amorphous In-Zn mixed oxide with a molar In-to-Zn ratio of 2:1, In atom (neighbours O at 2.03, 2.06, 2.09 and 2.10 Å; nearest metal Zn at 2.94 Å; 3.07 Å from the defect) at interstitial H (charge +1; as a hydroxyl; nearest metals In at 2.6 Å, In at 2.7 Å, In at 3.0 Å, In at 3.1 Å and In at 3.1 Å)
functional: LAK ΔSCF on r²SCAN geometries
remark: not checked against measurements; a learned potential made the glass; includes a lasting rearrangement of the glass; without the cell's charged background, about 0.2 eV higher per unit of positive charge
XPS chemical shift ΔE_b of the In 3d level relative to its mean in the defect-free film: -0.05 eV

amorphous In-Zn oxide (In:Zn = 5:1), In atom (neighbours O at 2.11, 2.16, 2.19 and 2.24 Å; H at 1.78 Å; nearest metal In at 3.17 Å; 1.78 Å from the defect) at an O vacancy holding two H (charge +2; as one H on metal and a hydroxyl; the missing O was bonded to 3 In; nearest metals In at 2.0 Å, In at 2.3 Å, In at 2.7 Å, Zn at 2.8 Å and In at 3.5 Å)
functional: r²SCAN ΔSCF
remark: not checked against measurements; a learned potential made the glass; without the cell's charged background, about 0.2 eV higher per unit of positive charge
XPS chemical shift ΔE_b of the In 3d level relative to its mean in the defect-free film: 0.34 eV